When ordered Cd0.6Zn0.4Te0.2Se0.8(100) (Imm2, #44) is calculated with DFT (r2SCAN), the ionization potential is 5.89 eV.

When Ti3SiO (Cmcm) is calculated with r2SCAN+rVV10, the elongation of the Wulff polyhedron is 1.25, the Wulff shape flatness is 1.04, the fraction of the Wulff shape covered by the predominant {hkl} family is 48 %, the weighted surface energy of the Wulff shape is 2.15 J m-2, the formation energy of a 5 nm nanoparticle is -1.407 eV atom⁻¹ and the Wulff shape sphericity Ψ is 0.91.

We ran DD-r2SCANH on Na3ScF6 (R3, #146) and found that its calculated E_gap is 13.33 eV.

When Tm2Pt (Pnma, #62) is calculated with DFT (r2SCAN), the cell volume per atom is 23.6 Å³ per atom.

When the (101) surface of Ho6TlGa2 (Immm) is calculated with DFT (r2SCAN), the surface energy γ is 1.18 J m-2.

When Y6CrGe2S14 (P1, #1) is calculated with r2SCAN+rVV10, the cell volume per atom is 20.8 Å³ per atom.

We ran DFT (r2SCAN) on GdB2O4(OH) (P21) and found that its elongation of the Wulff polyhedron is 1.15.

We ran DFT (PBEsol) on Zn8Ga15ZrO32 (R-3m, #166) and found that its net spin moment is 0.00 Bohr magnetons per atom.

We ran DFT (r2SCAN) on BaSr3Bi2O (I4mm, #107) and found that its bulk modulus B_0 is 36 GPa.

We ran r2SCAN+rVV10 on Ge2SiS6 (C2/c, #15) and found that its cell volume per atom is 23.5 Å³ per atom.

When BiTa3O9 (P21/m) is calculated with DFT (r2SCAN), the net spin moment is 0.00 Bohr magnetons per atom.

When the dilute limit of F doping in TiNbN2 (P4/mmm, #123) is calculated with DFT (r2SCAN), the enthalpy of solution of F substituting for N is -3.02 eV, the enthalpy of solution of F substituting for N at the solubility limit is 1.29 eV and the volume change per F atom substituting for N is 5.0 Å3.

When the (131) surface of C54 TiSi2 (Fddd) (slab: large) is calculated with BEEF-vdW, on RPBE's structures, the O adsorption energy (BEEF-vdW) is -1.79 eV.

When half-Heusler TmNiSb is calculated with r2SCAN+rVV10, the E_form is -1.01 eV atom⁻¹.

We ran DFT (r2SCAN) on TiGeO4 (Cmmm, #65) and found that its elongation of the Wulff polyhedron is 1.32, its Wulff shape flatness is 1.36, its fraction of the Wulff shape covered by the predominant {hkl} family is 26 %, its weighted surface energy of the Wulff shape is 1.14 J m-2, its formation energy of a 5 nm nanoparticle is -2.464 eV atom⁻¹ and its Wulff shape sphericity Ψ is 0.914.

We ran the study of a defect (r2SCAN+rVV10, along one configuration coordinate) on Sb on Te's site in Te2SeO7 (Pmn21) and found that its defect Huang-Rhys factor S is 17.9 and its width of the acceptor-related luminescence band at room temperature is 0.682 eV.